DFT results

GGA-PBEsol predicts that a (11-20) film of BaRhTeO6 (about 8 Å thick (on the ordered crystal's own axes)) has a unit-cell edge length a of 5.753 Å, a unit-cell edge length b of 9.062 Å, a mean distance to the closest neighbouring atom of 1.974 Å and a distance between the outermost atomic planes of 7.238 Å.

HSE predicts that Cu substituting for Ni (next to 1 Pd and 6 Te) in CoPdNi2Te6 (R3) (1 in 6) (remark: doubtful: it includes the strain energy of another functional's geometry) has a substitution energy of 0.6 eV.